DFT results

1. Pb2SSe (R-3m, no. 166), (11-20) slab, 10.8 Å film: SCAN (remark: doubtful: it includes the strain energy of another functional's geometry) surface energy 0.50 J/m^2
2. HfTa2C3 (hafnium tantalum carbide) (Immm, no. 71), (001) slab, 9.6 Å film: r²SCAN surface energy 3.92 J/m^2
3. Sn2SSe (R-3m, no. 166), (11-20) slab, 6.2 Å film: MACE-MPA-0 (machine-learned potential) surface energy 0.42 J/m^2
4. Ga4AlAs5 (gallium aluminum arsenide) (I-4, no. 82), (100) slab, 9.0 Å film: GGA-PBEsol surface energy 0.97 J/m^2
5. GaAlAs2 (gallium aluminum arsenide) (Cm, no. 8), (010) slab, 8.0 Å film: GGA-PBEsol surface energy 0.66 J/m^2
6. Zn5S4Se (R3m, no. 160), (11-20) slab, 7.8 Å film: PW91 (remark: doubtful: it includes the strain energy of another functional's geometry) surface energy 0.46 J/m^2
7. GaAlN2 (gallium aluminum nitride) (Pmn21, no. 31), (100) slab, 7.9 Å film: MACE-MPA-0 (machine-learned potential) surface energy 1.82 J/m^2
8. Pt2SnSi (Pmn21), (100) surface, 5.4 Å film: r²SCAN (remark: doubtful: it includes the strain energy of another functional's geometry) surface energy 1.27 J/m^2
9. pyrite-type magnesium difluoride, (001) slab, 4.9 Å film: GGA-PBEsol surface energy 0.79 J/m^2
10. hexagonal lanthanum trichloride (P63/m, no. 176), (0001) slab, 8.6 Å film: GGA-PBEsol surface energy 0.37 J/m^2
11. Al2AsSb (R3m, no. 160), (11-20) slab, 6.3 Å film: LAK (remark: doubtful: it includes the strain energy of another functional's geometry) surface energy 0.74 J/m^2
12. yttrium platinum antimonide (F-43m, no. 216), (110) slab, 11.5 Å film: PET-MAD-S 1.6 (machine-learned potential) surface energy 1.20 J/m^2
13. orthorhombic tridymite (SiO2) (C2221), (110) surface, 13.2 Å film: GGA-PBE surface energy 1.76 J/m^2; vs experiment: SiO2 (amorphous): mean surface energy = 0.259 J/m² (296 K, surface enthalpy, dried precipitated silica gel, heat of solution calorimetry)
14. Mg2STe (Cm, no. 8), (010) slab, 4.3 Å film: GGA-PBE surface energy 0.29 J/m^2
15. FeTi2S2Se2 (C2/m, no. 12), (001) slab, 15.7 Å film: GGA-PBE (remark: doubtful: it includes the strain energy of another functional's geometry) surface energy 1.14 J/m^2
16. strontium digermanide (P-3m1, no. 164), (11-20) slab, 6.3 Å film: GGA-PBE surface energy 0.60 J/m^2
17. InGaNAs (P3m1, no. 156), (11-20) slab, 5.6 Å film: GGA-PBE (remark: doubtful: it includes the strain energy of another functional's geometry) surface energy 0.55 J/m^2
18. aluminum orthoniobate (Pnc2, no. 30), (010) slab, 6.9 Å film: GGA-PBEsol surface energy 1.81 J/m^2
19. InScO3 (indium scandium oxide) (C2/m, no. 12), (001) slab, 6.6 Å film: GGA-PBEsol surface energy 0.75 J/m^2
20. Cs5ClBr4 (I4/m), (100) surface, 22.6 Å film: GGA-PBE (remark: doubtful: it includes the strain energy of another functional's geometry) surface energy 0.14 J/m^2
21. Ni-In-Bi compound Ni3In2Bi2 (C2/m, no. 12), (001) slab, 10.2 Å film: r²SCAN surface energy 0.77 J/m^2
22. Mg-In compound MgIn3 (I4/mmm, no. 139), (100) slab, 11.5 Å film: r²SCAN surface energy 0.49 J/m^2
23. Sc2InN3 (scandium indium nitride) (C2/m, no. 12), (100) slab, 14.4 Å film: GGA-PBE (remark: doubtful: it includes the strain energy of another functional's geometry) surface energy 1.91 J/m^2
24. InGaP2 (P3m1), (11-20) surface, 10.0 Å film: PBEsol+D3 (remark: doubtful: it includes the strain energy of another functional's geometry) surface energy 0.79 J/m^2